ordered InP0.6Sb0.4 (R3m), (11-20) slab, 6.5 Å slab by DFT (r2SCAN) -> surface energy 0.55 J/m²
PtPd3Ni2Si3 (Amm2), (010) slab, 15.8 Å slab by DFT-LDA (remark: doubtful: it includes the strain energy of another functional's geometry) -> surface energy 2.46 J/m²
PtNi2Al3 (Cmmm), (100) slab, 4.1 Å slab by rev-vdW-DF2 (remark: doubtful: it includes the strain energy of another functional's geometry) -> surface energy 1.66 J/m²
CuPt-ordered InP0.5As0.5, (11-20) slab, 6.3 Å slab by DFT (PBE) (remark: doubtful: it includes the strain energy of another functional's geometry) -> surface energy 0.53 J/m²
Cd2As3I (C2/c), (001) slab, 11.7 Å slab by DFT (PBEsol) -> surface energy 0.58 J/m²
CaGaAl2As (P3m1), (11-20) slab, 6.3 Å slab by DFT (PBE) -> surface energy 0.66 J/m²
stranskiite (CuZn2As2O8), (001) slab, 6.3 Å slab by PET-OMat-S+D3(BJ) (machine-learned potential) -> surface energy 0.43 J/m²
fcc Ni, (110) slab, 4.9 Å slab by DFT (PBEsol) -> surface energy 2.74 J/m² [experiment: Ni (Fm-3m): mean surface energy 2.28 J/m²]
AlB2-type CrB2, (11-20) slab, 7.4 Å slab by DFT (r2SCAN) (remark: doubtful: it includes the strain energy of another functional's geometry) -> surface energy 3.01 J/m²
CaC2-I, (110) slab, 10.8 Å slab by LAK (remark: doubtful: it includes the strain energy of another functional's geometry) -> surface energy 0.47 J/m²
LaCu2Ge2 (I4/mmm), (100) slab, 4.2 Å slab by DFT (PBE) -> surface energy 1.19 J/m²
SrNi2Ge2 (I4/mmm), (100) slab, 4.2 Å slab by PET-MAD-S 1.6 (machine-learned potential) -> surface energy 1.06 J/m²
Pt2Mo-type VNi2 (Immm), (001) slab, 15.0 Å slab by MEAM (force field) -> surface energy 2.44 J/m²
Ni2Si (Pnma), (100) surface, 7.5 Å film by MACE-MPA-0 (machine-learned potential) -> surface energy 1.89 J/m²
PdNiSi (P-62m), (10-10) slab, 10.6 Å slab by DFT (PBE) -> surface energy 1.71 J/m²
AlB2-type VB2, (11-20) slab, 9.0 Å slab by MS2 (remark: doubtful: it includes the strain energy of another functional's geometry) -> surface energy 3.32 J/m²